Calculated properties

According to r2SCAN meta-GGA, a Ti_Nb^0 center in C3NbTaTi (No. 107) (30-atom cell) has a density of states N(E) averaged over approximately E_F ± 0.4 eV of 0.305 states/eV per atom.
According to r2SCAN meta-GGA, a Ni_Al center in AlMn2V (No. 225) (12.5% Ni) (remark: doubtful) has a density of states N(E) averaged over approximately E_F ± 0.4 eV of 0.430 states/eV per atom, a spin polarization near E_F of 20.98 %, a total spin magnetic moment of the cell of 34.16 μ_B and a maximum atom-resolved spin moment of 3.365 μ_B.
According to DFT-LDA, Ti4ZnSnN2 (P-6m2) has a density of states N(E) averaged over approximately E_F ± 0.4 eV of 0.541 states/eV per atom.
At the DFT (PBE) level, a Hf_Ti center in Ti (titanium) (No. 225) (1 in 27) shows a density of states N(E) averaged over approximately E_F ± 0.4 eV of 1.613 states/eV per atom.
According to TPSS, an In_Zn center in CuS2Zn (No. 115) (25% In) (remark: doubtful) has a density of states N(E) averaged over approximately E_F ± 0.4 eV of 0.544 states/eV per atom.
According to BLYP, FeB-type lanthanum monosilicide has a density of states N(E) averaged over approximately E_F ± 0.4 eV of 0.824 states/eV per atom.
According to DFT (PBE), Cu2O3Sr (No. 59) has a density of states N(E) averaged over approximately E_F ± 0.4 eV of 0.315 states/eV per atom.
According to DFT-LDA, NbO3Sr (No. 166) has a density of states N(E) averaged over approximately E_F ± 0.4 eV of 0.231 states/eV per atom.
According to r2SCAN meta-GGA, a V_Te^0 center in PdSeTe (No. 156) (27-atom cell) has a density of states N(E) averaged over approximately E_F ± 0.4 eV of 0.461 states/eV per atom.
At the DFT-LDA level, ScCuSi (P-62m) shows a density of states N(E) averaged over approximately E_F ± 0.4 eV of 0.253 states/eV per atom.
At the DFT (PBEsol) level, Cd substituting for Al in LiRhAl2 (Fm-3m) (1 in 16) shows a density of states N(E) averaged over approximately E_F ± 0.4 eV of 0.376 states/eV per atom.
At the DFT (PBEsol) level, a V_Ge^0 center (site 2 of 2) in R8 germanium (No. 148) (32-atom cell) shows a density of states N(E) averaged over approximately E_F ± 0.4 eV of 0.233 states/eV per atom.